SrRuPb2O6 in R-3 | AM05+SOC | net magnetic moment μ: 0.14 μB per atom